DFT results

Zr (001) (Fm-3m, No. 225), 4.5 Å thick film by MS2 -> density of states within about 0.2 eV of the Fermi energy 1.448 states/eV per atom
Cu<sub>2</sub>Al<sub>3</sub> (P-3m1, No. 164), In<sub>Cu</sub> defect, on 1 of 12 sublattice sites by WC (remark: doubtful: it includes the strain energy of another functional's geometry) -> ΔE<sub>sub</sub> 2.4 eV
AlIn<sub>2</sub>Ga<sub>2</sub>P<sub>5</sub> (I-4m2, No. 119) by r2SCAN+rVV10 -> direction-averaged hole mass m<sub>h</sub> (harmonic mean) 0.249 m0, G<sub>VRH</sub> 44.45 GPa, VRH-averaged elastic modulus E 112.9 GPa, elastic modulus C<sub>11</sub> 150.0 GPa, elastic modulus C<sub>12</sub> 32.51 GPa, elastic modulus C<sub>13</sub> 61.59 GPa
alpha-quartz GeO<sub>2</sub> (P3<sub>2</sub>21, No. 154) by HSE06@PBE -> calculated VBM–CBM gap 5.5 eV; vs observed: band gap = 6.6 eV (hexagonal, quartz type)
ordered SiTe<sub>1.5</sub>S<sub>0.5</sub> (C2, No. 5) by GGA-PBE -> bulk elastic modulus 15 GPa
Si<sub>3</sub>GeSn<sub>2</sub> (P1, No. 1), neutral V<sub>Sn</sub> defect (site 3 of 4), periodic cell with 24 atoms by GGA-PBEsol -> calculated E<sub>LUMO</sub> − E<sub>HOMO</sub> 0.000 eV
LaNiZn (P31m, No. 157), Cu<sub>Ni</sub> defect (6-fold site), on 1 of 9 sublattice sites by AM05 (remark: doubtful: it includes the strain energy of another functional's geometry) -> ΔE<sub>sub</sub> 0.3 eV
HfWN<sub>2</sub> (11-20) (P-6m2, No. 187), 5.8 Å thick film by GGA-PBEsol -> E<sub>surf</sub> 2.7 J/m^2